Calculated properties

PBE0@PBE gives the (11-20) surface of Cd2PI [P3m1] (10.9 Å film) an E_vac − E_VBM of 5.8 eV.
DFT-HSE06 gives a (1 0 0)-oriented Al5P4As surface [I-4] (4.4 Å film) an E_vac − E_VBM of 5.9 eV.
DFT-PBEsol predicts that a (10-10)-oriented wurtzite cadmium telluride surface (8.1 Å film) has an E_vac − E_VBM of 5.4 eV. Measurements on CdTe (F-43m) find an ionisation energy of 5.7 eV.
DFT-PBE gives the (110) surface of chalcopyrite MgSiN2 [I-42d] (9.8 Å film) an E_vac − E_VBM of 5.3 eV.
DFT-PBE gives a (11-20)-oriented InGaPSb surface [R3m] (4.3 Å film) an E_vac − E_VBM of 5.2 eV.
DFT-HSE06 gives a (1 0 1)-oriented beta-cuprous mercuric iodide surface [I-42m] (11.1 Å film) an E_vac − E_VBM of 6.2 eV.
RPBE predicts that a (0 0 1)-oriented germanium-I surface (10.0 Å film, hydrogen-capped) has an E_vac − E_VBM of 4.8 eV.
DFT-PBE predicts that the (1 0 0) surface of HfZrO4 (HZO) [Pmmn] (3.6 Å film) has an E_vac − E_VBM of 6.4 eV.